{"formula": "As substituting for Si in plane 3 (site 4, 4 Si neighbors) at the a-Ti0.50Si0.50/Si interface, sample 26", "xc": "r2SCAN", "volume change on adding the dopant [Å3]": 4.67, "energy change remaining after removal of the dopant [eV]": 0.0010, "absolute residual ΔV after dopant removal [Å3]": 0.37}
{"formula": "Σ5(210) grain boundary in Rh with S at interstitial site 1 and C at interstitial site 2", "xc": "r2SCAN", "per-defect segregation energy [eV]": -1.10, "grain boundary energy [J/m^2]": -0.715, "excess volume [Å]": 1.82}
{"formula": "Ga substituting for Si in plane 3 (site 1, 4 Si neighbors) at the a-Ti0.50Si0.50/Si interface, sample 11", "xc": "r²SCAN (VASP, relaxed)", "impurity segregation energy from the bulk [eV]": -0.673, "electron barrier height shift [eV]": 0.226, "volume change on adding the dopant [Å3]": -0.156}
{"formula": "a-Ti0.50Ge0.50/Ge contact sample #1 with Ge-site B in the film (site #3, neighbors 5 × Ti, 2 × Ge)", "xc": "PET-MAD (a learned potential, unrelaxed)", "impurity segregation energy from the bulk [eV]": 0.352}
{"formula": "oxygen chemisorbed on a one-atom-thick aluminum overlayer on iron on the (110) face of vanadium", "xc": "PET-MAD (a learned potential)", "adsorption energy E_ads of O at 1/4 monolayer [eV]": -5.54, "differential O adsorption energy from 1/4 to 1/2 ML [eV]": -5.34, "O adsorption energy (θ = 1/2 → 1 ML) [eV]": -5.48, "O–surface stretching frequency at 1/4 ML [cm^-1]": 476}
{"formula": "substitutional indium impurity at the amorphous-Ni0.50Ge0.50-on-Ge contact (sample 2, atomic plane 2, Ge site 4, first shell of 1 Ni and 4 Ge)", "xc": "PET-MAD (a learned potential, unrelaxed)", "impurity segregation energy from the bulk [eV]": -0.374}
{"formula": "O2 on Os(0001) precovered with 3/4 ML O", "xc": "the mean of r²SCAN and BEEF-vdW", "activation energy for O2 dissociation [eV]": 0.52, "E_ads(O2, dissociative) [eV]": -2.37, "surface work function φ prior to O2 adsorption [eV]": 6.20}
{"formula": "SiH(NH2) + H3C–SiH3 insertion reaction", "xc": "MP2 (PySCF)", "insertion barrier ΔE‡ [kJ/mol]": 103.77, "singlet-to-triplet excitation energy of the inserting species [kJ/mol]": 160.06}
{"formula": "Ga hop along O–Y–O (Y for Si⁴⁺, Si(110)/SiO2 interface, model C, ε = +4.2%, around site 2, θ(Si–O–Si) = 123°, 140°)", "xc": "PET-MAD (a learned potential)", "energy after the jump minus energy before [eV]": 0.130, "activation barrier Ea for the diffusion jump [eV]": 0.183}
{"formula": "substitutional phosphorus impurity at the amorphous-Ti0.50Si0.50-on-Si contact (sample 23, atomic plane 2, Si site 4, first shell of 2 Ti and 3 Si)", "xc": "PET-MAD (a learned potential, unrelaxed)", "impurity segregation energy from the bulk [eV]": -0.167}
{"formula": "Ge migration along Si⁰–C–CH2 (C replacing Si¹⁺, CH2 replacing O) at the Si(110)/SiO2 interface under +1.4% strain (model A, entry 46, Si–Si bond length 2.36 Å, Si–O–Si bond angle 146°)", "xc": "r²SCAN (VASP, on a learned potential's structure)", "energy after the jump minus energy before [eV]": -0.506, "activation barrier Ea for the diffusion jump [eV]": 1.68}
{"formula": "Si hopping along Si⁴⁺-O-Si⁴⁺ in amorphous SiO2 with an oxygen vacancy (across 27: Si-O-Si 132°) at -5.0% strain", "xc": "PET-MAD (a learned potential)", "defect formation energy E_form, taking the atom in crystalline silicon as the reference [eV]": 2.67, "energy after the jump minus energy before [eV]": -0.344}
{"formula": "sample 1 of Si0.5Ge0.5 contacted by amorphous Ti0.62(Si,Ge)0.38 with the Si atom at site 2 of plane 3 (adjacent to 2 Ge and 2 Si) replaced by P", "xc": "a tunnelling model on r²SCAN (VASP, unrelaxed)", "log₁₀[ρc/(Ω cm²)]": -9.40}
{"formula": "O/Rh(111)", "xc": "the mean of r²SCAN and BEEF-vdW", "adsorption energy E_ads of O at 1/4 monolayer [eV]": -1.93, "differential O adsorption energy from 1/4 to 1/2 ML [eV]": -1.57, "O adsorption energy (θ = 1/2 → 1 ML) [eV]": -0.656, "ΔΦ at 1/4 ML [eV]": 0.63, "O–surface stretching frequency at 1/4 ML [cm^-1]": 468, "energy of interchanging the first and second layers of the O-covered surface [eV atom⁻¹]": 0.00}
{"formula": "O2 on a single rhodium adlayer on the (111) face of iridium with 3/4 of a monolayer of chemisorbed oxygen", "xc": "PET-MAD (a learned potential)", "activation energy for O2 dissociation [eV]": 0.00, "E_ads(O2, dissociative) [eV]": -2.73}
{"formula": "substitutional Ga on Ge site 3 of plane 3, with 2 Ge and 2 Si nearest neighbors, in sample 10 of an amorphous Ti0.50(Si,Ge)0.50 contact to Si0.5Ge0.5", "xc": "HSE06+SOC", "impurity segregation energy from the bulk [eV]": -0.545, "electron barrier height shift [eV]": 0.332}
{"formula": "O on Al(111) under +6% strain", "xc": "RPA (VASP, free layers: 2, k points: 12, layers: 4)", "adsorption energy E_ads of O at 1/4 monolayer [eV]": -4.58}
{"formula": "a (10-11) grain boundary in Ru with O for its roomy atom, in a 2-fold cell", "xc": "PET-MAD (a learned potential)", "per-defect segregation energy [eV]": 0.845, "excess volume [Å]": 0.608}
{"formula": "oxygen adsorbed on V(110) after dosing 1000 L O2 at 250 K", "xc": "kinetic Monte Carlo on PET-MAD (a learned potential)", "atomic oxygen coverage Θ [ML]": 0.93}
{"formula": "a (20-21) grain boundary in Ru with C in hole 1 and O in hole 2", "xc": "r2SCAN", "per-defect segregation energy [eV]": -0.989, "excess volume [Å]": 0.538, "specific resistance [fΩ m²]": 0.9054}
{"formula": "atomic oxygen on the Re–Re–V(110) surface", "xc": "PET-MAD (a learned potential)", "adsorption energy E_ads of O at 1/4 monolayer [eV]": -4.17, "differential O adsorption energy from 1/4 to 1/2 ML [eV]": -4.09, "O adsorption energy (θ = 1/2 → 1 ML) [eV]": -3.41, "O–surface stretching frequency at 1/4 ML [cm^-1]": 550}
{"formula": "substitutional selenium impurity at the amorphous-Ti0.50Ge0.50-on-Ge contact (sample 1, atomic plane 2, Ge site 3, first shell of 1 Ti and 4 Ge)", "xc": "r²SCAN (VASP, relaxed)", "impurity segregation energy from the bulk [eV]": -1.65, "electron barrier height shift [eV]": -0.289, "volume change on adding the dopant [Å3]": -5.56}
{"formula": "Σ5(310) boundary of Cu co-doped with C (interstitial site 2 and the spacious substitutional site) and S (the compressed substitutional site)", "xc": "r2SCAN", "per-defect segregation energy [eV]": -1.18, "grain boundary energy [J/m^2]": -1.85, "excess volume [Å]": 2.00}
{"formula": "+2%-strained Pt/Ag/Ta(110) surface (one Pt layer) with adsorbed oxygen", "xc": "PET-MAD (a learned potential)", "adsorption energy E_ads of O at 1/4 monolayer [eV]": -3.00, "differential O adsorption energy from 1/4 to 1/2 ML [eV]": -2.12, "O adsorption energy (θ = 1/2 → 1 ML) [eV]": -0.506, "O–surface stretching frequency at 1/4 ML [cm^-1]": 241}